| Compound | Symmetry | Case | Functional | Remark | Result |
|---|---|---|---|---|---|
| beta-Si3N4 (0001) (clean surface) | - | N atom (bonded to 2 C and Si) of intact adsorbed SiH3(NiPr2), coverage 0.67 × 10¹⁴ cm⁻² | PBEsol ΔSCF on r2SCAN+rVV10 geometries | not checked against measurements; the surface is metastable, as it has a lower form; at best metastable, as a reacted form is lower | shift in N 1s binding energy from that of N bonded to 2 C and Si in SiH3(NiPr2) vapor 1.14 eV |
| Al2O3/GaN(0001) interface | - | N atom (bonded to 3 Ga at 1.83 to 1.85 Å; 2.2 Å from the defect's centre; 1.3 Å into the GaN from the interface at the Ga face (0001) of GaN) at a Ga vacancy (charge -3; 3.4 Å into the GaN from the interface at the Ga face (0001) of GaN) in a stack | r2SCAN ΔSCF on HSE06 geometries | atoms' shifts narrowly missed their lab check; one small model of the interface; the glass has partly ordered; includes a wider rearrangement of the stack | N 1s core-level shift relative to the same atom in the defect-free structure -2.23 eV |
| aminated m-HfO2(001) (3.8 μ-NH2 nm⁻², 3.8 μ-OH nm⁻²) | - | N atom (bonded to 2 C, and to Hf of the surface) of intact adsorbed pyridine, coverage 0.95 × 10¹⁴ cm⁻² | PBEsol ΔSCF on r2SCAN+rVV10 geometries | not checked against measurements; the surface is metastable, as it has a lower form | core-level N 1s binding-energy shift relative to N bonded to 2 C in gaseous pyridine -0.19 eV |
| Mo(110)-(2×1) with 0.5 ML of O in threefold hollow sites | - | N atom (in C8H24N4Ta; bonded to 2 C and Ta; one of 3 alike) of reacted Ta(NMe2)5 (split into C8H24N4Ta (on Mo and O) and C2H6N (on Mo)), coverage 0.89 × 10¹⁴ cm⁻² | r2SCAN ΔSCF on r2SCAN+rVV10 geometries | not checked against measurements; other products may be lower; the hole is probably overscreened in this small cell | core-level N 1s binding-energy shift (relative to N bonded to 2 C and Ta in gaseous Ta(NMe2)5, a mean over 5 such atoms, after adding the adsorbate-free surface's work function) 0.64 eV; final-state (screening) part of the N 1s shift (relative to N bonded to 2 C and Ta in gaseous Ta(NMe2)5, a mean over 5 such atoms, after adding the adsorbate-free surface's work function) -1.77 eV |
| hydroxylated anatase TiO2(001), with 4.7 terminal OH per nm² | - | N atom (in C7H11NTi; bonded to 2 C and Ti) of the adsorbed product of the step O-H* + O-Ti(C5H5)(NMe2)2* → (O)2Ti(C5H5)(NMe2)* + HNMe2 (earlier: TiCp(NMe2)3 binds at O-H and loses NMe2 as HNMe2), coverage 0.78 per nm² | r2SCAN ΔSCF on r2SCAN+rVV10 geometries | not checked against measurements; the real surface's full reconstruction is left out; the product may have lower forms | core-level N 1s binding-energy shift (relative to N bonded to 2 C and Ti in gaseous TiCp(NMe2)3) 0.14 eV; initial-state part of the N 1s shift (relative to N bonded to 2 C and Ti in gaseous TiCp(NMe2)3) 1.19 eV; final-state (screening) part of the N 1s shift (relative to N bonded to 2 C and Ti in gaseous TiCp(NMe2)3) -1.05 eV |
| hydroxylated (0001) surface of α-Al2O3 with a bridging OH density of 15.3 nm⁻² | - | N atom (in a molecule with no bond to the surface; bonded to 2 C and Zr; accepting an H bond from O; one of 3 alike) of intact adsorbed ZrCp(NMe2)3, coverage 0.73 × 10¹⁴ cm⁻² | PBEsol ΔSCF on r2SCAN+rVV10 geometries | not checked against measurements | N 1s core-level binding-energy shift relative to N bonded to 2 C and Zr in gaseous ZrCp(NMe2)3, averaged over 3 such atoms -0.98 eV |
| α-quartz SiO2(0001) with 9.7 geminal silanols per nm² | - | N atom (in C11H25HfN3; bonded to H, 2 C and Hf; donating an H bond to O; N-C 1.47 to 1.48 Å, N-Hf 2.39 Å) of reacted HfCp(NMe2)3 (turned into C11H25HfN3 (with H2 from the slab, on O)), coverage 0.70 per nm² | HSE06 ΔSCF on r2SCAN+rVV10 geometries | not checked against measurements; other products may be lower | N 1s binding-energy shift relative to gas-phase HfCp(NMe2)3 (N bonded to 2 C and Hf), averaged over 3 atoms of this kind 3.35 eV |
| Si3N4 on the polar faces of GaN | - | N atom (bonded to 3 Ga at 1.84 to 1.85 Å; 0.0 Å from the defect's centre; 0.9 Å into the GaN from the interface at the N face (000-1) of GaN) at an N dangling bond (backed by three Ga) (charge -1; 0.9 Å into the GaN from the interface at the N face (000-1) of GaN) in a stack | HSE06 ΔSCF | atoms' shifts narrowly missed their lab check; one small model of the interface | EB(N 1s) − ⟨EB⟩(N 1s inside defect-free GaN) -1.63 eV |
| Si3N4 on the polar planes of Al0.25Ga0.75N | - | N atom (bonded to 2 Al at 1.83 to 2.02 Å and 2 Ga at 1.90 Å; 4.6 Å from the defect's centre; 1.3 Å into the Al0.25Ga0.75N from the interface at the N face (000-1) of Al0.25Ga0.75N) at an N vacancy (charge 0; spin moment 1 μB; 5.8 Å into the Al0.25Ga0.75N from the interface at the N face (000-1) of Al0.25Ga0.75N) in a stack | r2SCAN ΔSCF on HSE06 geometries | atoms' shifts narrowly missed their lab check; one small model of the interface; the mean of any spin-split line | N 1s core-level shift relative to the same atom in the defect-free structure 0.86 eV |
| gallium mononitride | - | scandium–calcium complex (Sc(Ga)–Ca(Ga)), charge -1, atom: N with 2 Ga at 1.89 Å, 1 Sc at 2.00 Å and 1 Ca at 2.23 Å, 2.0 Å from the defect | r2SCAN ΔSCF | such values missed their lab check | ΔBE(N 1s) vs. defect-free bulk -1.56 eV; N 1s initial-state CLS vs. defect-free bulk -1.64 eV; core-hole screening component of the nitrogen 1s XPS chemical shift vs. the defect-free crystal 0.08 eV |
| adsorbate-free W (110) facet | - | N atom (bonded to 3 H, and to W of the surface) of intact adsorbed NH3, coverage 0.88 × 10¹⁴ cm⁻² | PBEsol ΔSCF on r2SCAN+rVV10 geometries | not checked against measurements | XPS chemical shift of N 1s vs. N bonded to 3 H in NH3(g) (adsorbate-free surface work function added) -0.45 eV |
| hexagonal boron nitride | - | substitutional beryllium impurity at the boron site, at the measured lattice, charge -1, atom: N with 2 B at 1.40 Å and 1 Be at 1.55 Å, 1.5 Å from the defect | HSE06 ΔSCF on r2SCAN geometries | such values missed their lab check | ΔBE(N 1s) vs. defect-free bulk -2.53 eV |
| adsorbate-free Pd (111) facet | - | N atom (bonded to 2 C and Hf, and to Pd of the surface; one of 3 alike) of intact adsorbed HfCp(NMe2)3, coverage 0.95 × 10¹⁴ cm⁻² | r2SCAN ΔSCF on r2SCAN+rVV10 geometries | not checked against measurements | core-level N 1s binding-energy shift (relative to N bonded to 2 C and Hf in gaseous HfCp(NMe2)3, a mean over 3 such atoms, after adding the adsorbate-free surface's work function) 0.89 eV; initial-state part of the N 1s shift (relative to N bonded to 2 C and Hf in gaseous HfCp(NMe2)3, a mean over 3 such atoms, after adding the adsorbate-free surface's work function) 3.39 eV; final-state (screening) part of the N 1s shift (relative to N bonded to 2 C and Hf in gaseous HfCp(NMe2)3, a mean over 3 such atoms, after adding the adsorbate-free surface's work function) -2.50 eV |
| adsorbate-free Rh (111) facet | - | N atom (bonded to 2 H and C, and to Rh of the surface) of intact adsorbed tBuNH2, coverage 1.01 × 10¹⁴ cm⁻² | r2SCAN ΔSCF on r2SCAN+rVV10 geometries | not checked against measurements | core-level N 1s binding-energy shift (relative to N bonded to 2 H and C in gaseous tBuNH2, after adding the adsorbate-free surface's work function) 0.16 eV; initial-state part of the N 1s shift (relative to N bonded to 2 H and C in gaseous tBuNH2, after adding the adsorbate-free surface's work function) 3.21 eV; final-state (screening) part of the N 1s shift (relative to N bonded to 2 H and C in gaseous tBuNH2, after adding the adsorbate-free surface's work function) -3.05 eV |
| zinc-blende GaAs | F-43m | Cu on Ga's site next to N on As's site, charge -2, atom: N with 3 Ga at 1.99 Å and 1 Cu at 2.10 Å, part of the defect | PBEsol ΔSCF on r2SCAN geometries | such values missed their lab check; one k-point can split like atoms by about 0.3 eV | N 1s core-level binding energy shift relative to substitutional N on the As site in charge state 0 -0.82 eV |
| Al2O3/Al0.25Ga0.75N(0001) interface | - | N atom (bonded to 1 Al at 1.90 Å and 3 Ga at 1.96 to 1.97 Å; 3.5 Å from the defect's centre; 3.5 Å into the Al0.25Ga0.75N from the interface at the N face (000-1) of Al0.25Ga0.75N) at an N dangling bond (backed by three Ga) with S in place of the N (charge 0; 0.5 Å into the Al0.25Ga0.75N from the interface at the N face (000-1) of Al0.25Ga0.75N) in a stack | HSE06 ΔSCF | atoms' shifts narrowly missed their lab check; one small model of the interface; the glass has partly ordered | N 1s core-level shift relative to the same atom in the defect-free structure 0.09 eV |